Relaxed structures from a DFT study of one HCl molecule on free-standing monolayer h-BN with a 13-atom hole (the three rings about one B) whose 9 rim atoms each carry one H

They can include metastable forms, forms that only their symmetry keeps from distorting, and reference structures, such as a clean host or a free molecule. Many lattices were held, and may come from another functional. Learned potentials proposed many of the starting structures, and made any amorphous part.

A sheet (41 B, 1 Cl, 10 H and 42 N atoms), relaxed in r2SCAN+rVV10:
94
Lattice="14.9898 8.6544 0 -14.9898 8.6544 0 0 0 14" pbc="T T F"
H 1.266 2.702 5.7
H -1.254 2.666 5.928
N -1.251 3.672 5.994
N 1.25 3.667 5.997
H -12.222 10.227 6.004
B 2.509 4.337 6.148
B -0.008 4.358 6.059
N 3.761 3.606 6.186
B -2.501 4.332 6.186
N 0 5.788 6.246
B -11.203 10.83 6.177
N -3.752 3.599 6.291
B 5.007 4.331 6.338
N -2.501 5.773 6.294
N 2.503 5.771 6.303
B -1.252 6.497 6.329
B 1.251 6.496 6.336
H 12.253 10.228 6.329
B -5 4.327 6.384
N -4.997 5.768 6.396
N 5 5.769 6.405
B -3.748 6.49 6.387
B 3.751 6.491 6.4
N -9.993 10.1 6.36
B -8.738 10.817 6.422
B 11.218 10.828 6.379
N -8.742 12.259 6.415
N -6.244 3.603 6.465
N -7.491 5.766 6.494
N 7.492 5.766 6.545
B -8.741 6.487 6.528
B -6.246 6.488 6.454
B 6.248 6.489 6.495
N -8.744 7.931 6.485
N -6.246 7.93 6.475
N -3.748 7.93 6.472
N -1.25 7.933 6.462
N 1.251 7.931 6.469
N 3.75 7.929 6.489
N 6.248 7.93 6.532
B -7.497 8.65 6.478
B 0 8.648 6.526
B -9.998 8.65 6.481
B -4.998 8.651 6.506
B -2.5 8.65 6.521
B 2.501 8.65 6.526
B 4.999 8.651 6.534
N -7.495 10.094 6.487
N 10 10.1 6.526
B -6.247 10.813 6.55
B 8.743 10.817 6.514
B -7.493 12.979 6.518
B 7.495 12.979 6.508
N -9.98 5.761 6.602
B 8.741 6.486 6.626
N -11.204 7.909 6.612
N 8.744 7.931 6.609
B 7.498 8.651 6.563
B 9.998 8.65 6.646
N -4.998 10.091 6.571
N -2.5 10.088 6.63
N 0 10.087 6.649
N 2.5 10.089 6.618
N 4.999 10.092 6.58
N 7.498 10.094 6.553
B -3.75 10.812 6.646
B 3.75 10.814 6.627
B 6.248 10.814 6.567
N -6.25 12.253 6.586
N 6.25 12.255 6.565
B 5.001 12.976 6.616
B -11.229 6.485 6.667
H -12.075 8.415 6.665
B -1.251 10.802 6.703
B 1.251 10.804 6.686
N -3.752 12.249 6.73
N 3.751 12.253 6.674
B -5.002 12.973 6.682
N -5.012 14.412 6.713
B 11.225 6.479 6.818
N 11.198 7.904 6.8
N -1.247 12.243 6.828
N 1.246 12.246 6.788
B -2.505 12.973 6.834
B 2.503 12.979 6.753
N 2.548 14.4 6.772
H 1.677 14.904 6.824
H 12.07 8.408 6.852
B 0 12.932 6.883
N -2.553 14.392 6.916
H 0.002 14.122 7.011
H -1.682 14.893 6.987
H 0.91 2.429 7.647
Cl 0.611 1.348 8.3

A sheet (41 B, 1 Cl, 10 H and 42 N atoms), relaxed in r2SCAN+rVV10:
94
Lattice="14.9898 8.6544 0 -14.9898 8.6544 0 0 0 14" pbc="T T F"
H -1.25 2.672 6.069
H 1.247 2.671 6.081
N -1.25 3.676 6.155
N 1.246 3.675 6.166
B -0.002 4.361 6.209
B -2.5 4.342 6.292
B 2.496 4.341 6.305
N -0.002 5.799 6.339
H -2.745 1.591 6.35
H 2.74 1.591 6.38
B -3.779 2.19 6.401
B 3.775 2.19 6.423
N -3.757 3.615 6.359
N 3.752 3.614 6.376
B -5.004 4.341 6.446
N -2.503 5.785 6.382
N 2.499 5.784 6.391
B -1.252 6.508 6.404
B 1.248 6.508 6.408
N -6.248 3.616 6.508
N 6.244 3.616 6.515
B 5 4.341 6.456
N -5 5.781 6.472
N 4.996 5.781 6.478
B -6.248 6.501 6.532
B -3.75 6.502 6.459
B 3.746 6.502 6.466
B 6.244 6.501 6.532
N -3.75 7.943 6.526
N -1.252 7.946 6.506
N 1.249 7.946 6.509
N 3.747 7.942 6.529
N -9.996 10.113 6.525
N 9.992 10.113 6.507
B -8.741 10.83 6.537
B 8.737 10.83 6.526
B -7.497 4.337 6.564
B 7.494 4.337 6.564
N -7.493 5.778 6.571
N 7.489 5.778 6.566
B -8.742 6.498 6.616
B 8.739 6.499 6.606
N -8.744 7.943 6.597
N -6.248 7.943 6.555
N 6.245 7.943 6.552
N 8.741 7.943 6.585
B -9.998 8.662 6.605
B -7.498 8.663 6.573
B -4.999 8.663 6.561
B -2.502 8.663 6.556
B -0.002 8.662 6.555
B 2.498 8.663 6.558
B 4.995 8.663 6.562
B 7.494 8.663 6.566
B 9.995 8.662 6.587
N -7.497 10.106 6.572
N -4.999 10.105 6.604
N -2.502 10.102 6.637
N 2.498 10.102 6.638
N 4.996 10.105 6.606
N 7.493 10.106 6.566
B -6.248 10.826 6.596
B -3.751 10.826 6.648
B 6.245 10.826 6.595
N -6.251 12.266 6.608
N 6.248 12.266 6.611
N -9.981 5.771 6.675
N 9.978 5.771 6.662
B -11.231 6.492 6.728
B 11.227 6.493 6.712
N -11.204 7.915 6.695
N 11.201 7.916 6.673
H -12.08 8.416 6.702
H 12.076 8.416 6.676
N -0.002 10.102 6.655
B -1.252 10.817 6.691
B 1.249 10.817 6.693
B 3.747 10.826 6.652
N -3.752 12.265 6.696
N 3.748 12.265 6.704
B -5.003 12.987 6.659
B 4.999 12.987 6.667
Cl -0.004 0.065 6.765
N -1.248 12.26 6.78
N 1.244 12.26 6.784
B -0.002 12.949 6.842
B -2.504 12.99 6.762
B 2.5 12.99 6.771
N -2.547 14.41 6.79
N 2.544 14.41 6.802
H -1.677 14.916 6.83
H 1.673 14.916 6.845
H -0.002 14.14 6.946
H -0.018 0.592 7.931

A sheet (41 B, 1 Cl, 10 H and 42 N atoms), relaxed in r2SCAN+rVV10:
94
Lattice="14.9898 8.6544 0 -14.9898 8.6544 0 0 0 14" pbc="T T F"
H 14.551 8.58 6.083
H 2.742 1.59 7.216
N -11.2 7.905 7.218
H -12.073 8.406 7.17
H 1.669 14.91 7.245
B 3.776 2.185 7.296
B -11.231 6.483 7.275
Cl 14.934 8.647 7.302
B -9.994 8.653 7.291
N -9.992 10.106 7.312
N 2.54 14.403 7.271
H 1.238 2.648 7.437
N 3.751 3.607 7.375
N 6.244 3.609 7.444
N 1.241 3.656 7.444
B 2.492 4.33 7.416
B 4.999 4.334 7.43
N -9.982 5.763 7.354
N 2.496 5.774 7.443
B -8.742 6.491 7.39
N -8.742 7.935 7.364
B -7.497 8.656 7.425
N -7.496 10.099 7.438
B -8.74 10.823 7.398
N 1.239 12.26 7.441
N 3.745 12.259 7.409
B 2.496 12.986 7.371
B 4.997 12.98 7.412
B -7.501 4.33 7.509
B -0.004 4.343 7.499
B 7.492 4.33 7.522
N -7.495 5.771 7.464
N -5.002 5.773 7.547
N -0.004 5.787 7.493
N 4.994 5.773 7.472
B -6.249 6.494 7.496
B -3.751 6.493 7.547
B -1.254 6.497 7.522
B 1.246 6.497 7.468
B 3.743 6.494 7.461
B 6.24 6.494 7.53
N -6.249 7.936 7.478
N -3.752 7.935 7.534
N -1.255 7.939 7.519
N 1.246 7.939 7.473
N 3.744 7.936 7.474
N 6.24 7.936 7.548
B -5 8.657 7.514
B -2.503 8.657 7.537
B -0.004 8.655 7.498
B 2.495 8.657 7.467
B 4.992 8.657 7.505
N -5 10.098 7.53
N -0.004 10.098 7.505
N 2.495 10.098 7.457
N 4.992 10.099 7.493
B -6.249 10.819 7.507
B 1.246 10.814 7.468
B 3.744 10.821 7.453
B 6.24 10.819 7.522
N 6.244 12.259 7.481
B -0.005 12.952 7.517
H -0.006 14.147 7.515
H -1.245 2.648 7.587
N -6.253 3.609 7.586
N -3.759 3.607 7.643
N -1.249 3.655 7.56
B -5.007 4.334 7.593
B -2.5 4.329 7.59
N -2.504 5.774 7.555
N 7.486 5.771 7.567
B 8.733 6.49 7.647
B 7.488 8.656 7.607
N -2.503 10.098 7.558
N 7.487 10.099 7.594
B -3.752 10.82 7.569
B -1.254 10.814 7.552
B 8.731 10.823 7.636
N -6.252 12.259 7.55
N -3.753 12.259 7.622
N -1.248 12.259 7.592
B -5.005 12.98 7.623
B -3.785 2.185 7.73
N 9.973 5.762 7.686
N 8.733 7.935 7.674
N 9.983 10.106 7.726
B -2.504 12.985 7.671
H -2.751 1.59 7.804
B 11.221 6.482 7.782
N 11.19 7.904 7.845
B 9.985 8.653 7.756
N -2.55 14.401 7.79
H -1.678 14.905 7.845
H 12.061 8.406 7.918

A sheet (41 B, 1 Cl, 10 H and 42 N atoms), relaxed in r2SCAN+rVV10:
94
Lattice="14.9898 8.6544 0 -14.9898 8.6544 0 0 0 14" pbc="T T F"
H 14.384 8.528 6.067
H 2.749 1.592 7.048
N -11.198 7.904 7.13
H -12.07 8.406 7.073
B 3.781 2.186 7.154
H 1.24 2.651 7.232
N 3.755 3.609 7.233
B -11.23 6.483 7.205
Cl 14.924 8.636 7.224
B -9.991 8.653 7.194
N -9.988 10.107 7.199
N 2.54 14.403 7.22
H 1.669 14.91 7.195
N 6.247 3.61 7.347
N 1.243 3.658 7.261
B -0.002 4.343 7.334
B 2.495 4.331 7.265
B 5.002 4.335 7.316
N -9.981 5.763 7.285
N 2.499 5.775 7.319
B -8.74 6.49 7.311
N -8.74 7.935 7.276
B -7.495 8.655 7.342
B -8.737 10.823 7.301
B 2.496 12.987 7.333
B 4.998 12.98 7.35
H -1.242 2.647 7.395
N -1.247 3.655 7.383
B -7.498 4.329 7.431
B 7.494 4.33 7.446
N -7.493 5.77 7.384
N -2.502 5.772 7.443
N -0.002 5.787 7.365
N 4.997 5.774 7.369
B -6.247 6.493 7.411
B -1.252 6.497 7.416
B 1.248 6.498 7.357
B 3.745 6.494 7.357
B 6.243 6.494 7.446
N -6.247 7.935 7.399
N -1.252 7.939 7.445
N 1.248 7.939 7.393
N 3.746 7.936 7.391
B -4.998 8.656 7.445
B -0.002 8.656 7.435
B 2.497 8.657 7.395
B 4.994 8.657 7.431
N -7.493 10.099 7.357
N 2.496 10.099 7.404
N 4.993 10.099 7.428
B -6.247 10.819 7.442
B 1.247 10.815 7.432
B 3.746 10.821 7.398
N 1.24 12.261 7.423
N 3.746 12.26 7.36
N 6.246 12.259 7.413
N -6.25 3.608 7.501
N -3.756 3.604 7.525
B -5.004 4.333 7.494
B -2.497 4.327 7.453
N -4.999 5.772 7.453
N 7.488 5.771 7.495
B -3.748 6.492 7.454
N -3.75 7.934 7.461
N 6.243 7.936 7.472
B -2.501 8.656 7.476
B 7.49 8.655 7.54
N -4.998 10.098 7.474
N -2.501 10.097 7.52
N -0.003 10.099 7.469
N 7.489 10.099 7.526
B -3.751 10.819 7.532
B -1.252 10.814 7.528
B 6.242 10.819 7.456
N -6.251 12.259 7.491
B -0.002 12.952 7.527
B -3.781 2.183 7.626
B 8.734 6.49 7.596
N 8.735 7.935 7.619
B 8.733 10.822 7.561
N -3.752 12.258 7.601
N -1.246 12.258 7.595
B -5.004 12.979 7.588
H -0.001 14.148 7.554
H -2.746 1.587 7.685
N 9.974 5.761 7.657
B 9.985 8.653 7.712
N 9.986 10.105 7.654
B -2.504 12.983 7.676
B 11.22 6.48 7.782
N 11.188 7.903 7.842
N -2.552 14.398 7.815
H 12.057 8.405 7.933
H -1.681 14.901 7.89
